DFT results

Within DD-RSH-CAM, a niobium-on-silicon substitution (NbSi) in zincblende Ge0.5Si0.5 (space group F-43m) is found to have a minimum Nb–Ge interatomic distance in charge state +1 of 2.49 Å, an off-center displacement of Nb (charge state +1) of 0.95 Å, a minimum Nb–Ge interatomic distance in charge state 0 of 2.49 Å, an off-center displacement of Nb (charge state 0) of 0.67 Å, a minimum Nb–Ge interatomic distance in charge state -1 of 2.49 Å and an off-center displacement of Nb (charge state -1) of 0.14 Å.